reaction Co(CO)3(NO)* → Co(CO)3* + NO* on Al/Co-terminated CoAl(110) precovered with 2.2 CH3CH(CH2)CH3 per nm², surface cell area 0.91 nm² | rev-vdW-DF2 (remark: this method missed its lab check on clean surfaces' barriers; an adsorbed state may be short-lived; it may split as it lands; the layer rearranges into a higher form than its reference, and a lower one may exist; the barrier may be far too high, as the top wasn't joined to the reactant; no saddle, as the path falls straight to the products) | energy of the highest point on the proposed path relative to the adsorbed reactant 0.43 eV
reaction Hf(CH3)2(NH3)Cp2* → Hf(CH3)2Cp2* + NH3* on Hf/N-terminated HfN(100) | rev-vdW-DF2 (remark: this method missed its lab check; an adsorbate's ring lies on the surface, and has nearly left its metal; no saddle was found on the path) | energy of the highest point on the proposed path relative to the adsorbed reactant 0.62 eV
the reaction SiH3CH3* → CH3* + SiH3* on Si-terminated CoSi2(111) precovered with 9.9 Cl per nm², 1.12 nm² cell | optB88-vdW//rev-vdW-DF2 (remark: the same calculation in rev-vdW-DF2 missed its lab check on clean surfaces' barriers; the surface itself rearranges; the layer has a lower arrangement that the search missed; may include a further rebuilding of the surface; no saddle, and the path may rise further) | energy of the highest point on the proposed path relative to the adsorbed reactant 3.47 eV
decomposition of surface-bound AlHF2 to surface-bound AlHF and fluorine adatom on Ir(111) | rev-vdW-DF2 (remark: this method missed its lab check; a bond is so stretched that an adsorbate may be little more than its pieces; no saddle was found on the path; the top lies below the separated reactants or products) | energy of the highest point on the proposed path relative to the adsorbed reactant 1.08 eV
Al(C2H5)3* → Al(C2H5)2* + C2H5* on Ti-precovered, Al-terminated Al3Ti(110) (17.9 Ti/nm²), surface cell area 1.4 nm² | RPBE//rev-vdW-DF2 (remark: the program warned about an electronic state; an adsorbed state may be short-lived; it may split as it lands; no saddle, and the path may rise further) | energy of the highest point on the proposed path relative to the adsorbed reactant 0.01 eV
splitting of surface-bound SiH2Cl2 into adsorbed SiHCl2 and one hydrogen adatom on the silicon-terminated (10-12) face of NbSi2 precovered with 16.3 fluorine atoms per square nanometer, surface cell area 1.53 nm² | rev-vdW-DF2 (remark: this method missed its lab check on clean surfaces' barriers; the surface itself rearranges; the layer rearranges into a lower form than its reference; it may split as it lands; the layer has a lower arrangement that the search missed; counts from the reactant's rearranged layer; may include a further rebuilding of the surface; no saddle, and the path may rise further) | energy of the highest point on the proposed path relative to the adsorbed reactant 1.36 eV
the reaction Ni(CO)4* → Ni(CO)3* + CO* on Ni/Si-terminated NiSi(111) precovered with 5.2 Cl per nm², 1.16 nm² cell | rev-vdW-DF2 (remark: this method missed its lab check on clean surfaces' barriers; an adsorbed state may be short-lived; the barrier may be far too high, as the path may not begin at the reactant's lowest pose; the layer rearranges into a higher form than its reference, and a lower one may exist; the search may have missed a lower arrangement of the layer; the barrier may be far too high, as the top wasn't joined to the reactant; no saddle, as the path falls straight to the products) | energy of the highest point on the proposed path relative to the adsorbed reactant 0.89 eV
dissociation of adsorbed SiF2I into adsorbed SiF2 and I on the Si/Ti-terminated Ti5Si3(0001) surface | optB88-vdW//rev-vdW-DF2 (remark: the same calculation in rev-vdW-DF2 missed its lab check; the program warned about an electronic state; the barrier may be far too high, as the top wasn't joined to the reactant; no saddle, as the path falls straight to the products) | energy of the highest point on the proposed path relative to the adsorbed reactant 0.71 eV
dissociation of adsorbed Al(C2H5)2Br into adsorbed Al(C2H5)Br and C2H5 on the Al-terminated (110) surface of D0₂₃ ZrAl3 | RPBE//rev-vdW-DF2 (remark: no saddle, as the path falls straight to the products; the top lies below the separated reactants or products) | energy of the highest point on the proposed path relative to the adsorbed reactant -0.04 eV | top of the proposed energy profile, with the gas-phase reactant as the zero of energy -0.57 eV
reaction Rh(C2H4)2(Cp)* → Rh(C2H4)2* + (Cp)* on Rh(211) precovered with 11.2 H per nm², surface cell area 1.78 nm² | RPBE//rev-vdW-DF2 (remark: an adsorbate's ring lies on the surface, and has nearly left its metal; an adsorbed state may be short-lived; no saddle, as the path falls straight to the products; the reactant is unbound in this method, so this means little) | energy of the highest point on the proposed path relative to the adsorbed reactant 0.29 eV
surface reaction WCl(ads) → W(ads) + Cl(ads) on tetragonal WSi2(112) (Si-terminated, O precoverage 14.5 nm⁻²), surface cell area 1.24 nm² | RPBE//rev-vdW-DF2 (remark: the surface itself rearranges; the layer rearranges into a higher form than its reference, and a lower one may exist; the layer has a lower arrangement that the search missed; the barrier may be too high, as the path starts above the reactants' lowest state; may include a further rebuilding of the surface; no saddle, and the path may rise further) | energy of the highest point on the proposed path relative to the adsorbed reactant 1.21 eV
dissociation of adsorbed Ta(CH3)(NH3)Cl2 to adsorbed Ta(CH3)Cl2 and NH3 on N-terminated ε-TaN(10-11) | RPBE//rev-vdW-DF2 (remark: no saddle was found on the path) | energy of the highest point on the proposed path relative to the adsorbed reactant 0.56 eV
reaction MoO2(acac)2* → MoO2(acac)* + acac* on Mo(110) precovered with 3.4 C2H5 per nm², 1.75 nm² cell, acac: acetylacetonate | r2SCAN+rVV10//rev-vdW-DF2 (remark: the same calculation in rev-vdW-DF2 missed its lab check on clean surfaces' barriers; the barrier may be far too high, as the path may not begin at the reactant's lowest pose; the barrier may be far too high, as the top wasn't joined to the reactant; no saddle, as the path falls straight to the products) | energy of the highest point on the proposed path relative to the adsorbed reactant 0.69 eV | top of the proposed energy profile, with the gas-phase reactant as the zero of energy -5.04 eV
AlI3* → AlI2* + I*, Al/Ni-terminated NiAl(110), 3.0 Me-amd nm⁻² precoverage, 1.64 nm² cell, Me-amd: N,N'-dimethylacetamidinate | rev-vdW-DF2 (remark: this method missed its lab check on clean surfaces' barriers; a pose with a barely broken bond is lower; an adsorbed state may be short-lived; it may split as it lands; no saddle, as the path falls straight to the products) | energy of the highest point on the proposed path relative to the adsorbed reactant 0.14 eV
reaction TiCpCl3* → TiCl3* + (Cp)* on Al-terminated γ-TiAl(110) precovered with 3.7 CH3CH(CH2)CH3 per nm², surface cell area 1.37 nm² | rev-vdW-DF2 (remark: this method missed its lab check on clean surfaces' barriers; the surface itself rearranges; the layer rearranges into a higher form than its reference, and a lower one may exist; may include a further rebuilding of the surface; no saddle, and the path may rise further) | energy of the highest point on the proposed path relative to the adsorbed reactant 1.66 eV | top of the proposed energy profile, with the gas-phase reactant as the zero of energy 1.14 eV
the reaction AlCpI2* → AlCpI* + I* on Al/Ir-terminated IrAl(110) | rev-vdW-DF2 (remark: this method missed its lab check; an adsorbate's ring lies on the surface, and has nearly left its metal; no saddle was found on the path) | energy of the highest point on the proposed path relative to the adsorbed reactant 0.25 eV